{"formula": "rhombohedral ordered Cs₀.₅Na₀.₅F", "sg": "R3̄m, No. 166", "xc": "SevenNet-0+D3(BJ) (machine-learned potential)", "bulk modulus [GPa]": 31}
{"formula": "cubic Mg₃Fe₃As₄ (magnesium iron arsenide)", "sg": "P4̄3m, No. 215", "xc": "PET-OMat-S (machine-learned potential)", "remark": "not the ground state", "bulk modulus [GPa]": 60}